{"compound": "gaseous RhCp(CO)(PMe3)", "system": "name: carbonyl(cyclopentadienyl)(trimethylphosphine)rhodium", "method": "binary-encounter-Bethe (BEB) theory on G0W0 levels//ωB97X-D3(BJ)", "remark": "not checked against measurements", "total electron-impact ionization cross section at 8 eV [Å²]": 0.474, "total electron-impact ionization cross section at 10 eV [Å²]": 1.95, "total electron-impact ionization cross section at 12 eV [Å²]": 3.85, "total electron-impact ionization cross section at 15 eV [Å²]": 7.65, "total electron-impact ionization cross section at 20 eV [Å²]": 15.5, "total electron-impact ionization cross section at 30 eV [Å²]": 26.5}
{"compound": "gaseous Mo(NtBu)2(NMe2)", "system": "name: bis(tert-butylimido)(dimethylamido)molybdenum", "method": "binary-encounter-Bethe (BEB) theory on G0W0 levels//ωB97X-D3(BJ)", "remark": "not checked against measurements", "total electron-impact ionization cross section at 8 eV [Å²]": 0.117, "total electron-impact ionization cross section at 10 eV [Å²]": 1.15, "total electron-impact ionization cross section at 12 eV [Å²]": 2.83, "total electron-impact ionization cross section at 15 eV [Å²]": 7.39, "total electron-impact ionization cross section at 20 eV [Å²]": 17.1, "total electron-impact ionization cross section at 30 eV [Å²]": 30.7}
{"compound": "gaseous Rh(NH2)3", "system": "name: triamidorhodium", "method": "binary-encounter-Bethe (BEB) theory on G0W0 levels//ωB97X-D3(BJ)", "remark": "not checked against measurements", "total electron-impact ionization cross section at 8 eV [Å²]": 0.0386, "total electron-impact ionization cross section at 10 eV [Å²]": 0.791, "total electron-impact ionization cross section at 12 eV [Å²]": 2.17, "total electron-impact ionization cross section at 15 eV [Å²]": 4.20, "total electron-impact ionization cross section at 20 eV [Å²]": 7.58, "total electron-impact ionization cross section at 30 eV [Å²]": 12.1}
{"compound": "gaseous As(NEtMe)2(OH)", "system": "name: bis(ethylmethylamino)(hydroxy)arsine", "method": "binary-encounter-Bethe (BEB) theory on Hartree-Fock orbitals with an ωB97M-V threshold", "remark": "not checked against measurements", "total electron-impact ionization cross section at 8 eV [Å²]": 0.00540, "total electron-impact ionization cross section at 10 eV [Å²]": 0.442, "total electron-impact ionization cross section at 12 eV [Å²]": 1.13, "total electron-impact ionization cross section at 15 eV [Å²]": 2.95, "total electron-impact ionization cross section at 20 eV [Å²]": 8.08, "total electron-impact ionization cross section at 30 eV [Å²]": 16.2}